| compound | case | functional | remark | result |
|---|---|---|---|---|
| substitutional N on an O site near the amorphous Al2O3/amorphous InGaZnO4 interface | 1.8 Å into the amorphous InGaZnO4 from interface 2, at a site bonded to 2 In + 2 Zn | hybrid DFT (HSE06) | one site in one model; this method missed its lab check | Fermi-contact term A_iso for N-14, atom of highest spin density, q = +2 40.8 MHz |
| Ga-site vacancy close to the interface of SiO2 on the polar GaN faces | 3.3 Å into the GaN from interface 1, the Ga face, (0001), of GaN against SiO2, at a site bonded to 4 N | hybrid DFT (HSE06) | one site in one model; this method missed its lab check | Fermi-contact term A_iso for N-14, atom of highest spin density, q = 0 10.6 MHz |